Calculated properties

* Cd2MgS2Se (P3m1): DFT-HSE06 calculated minimum direct band gap 1.990 eV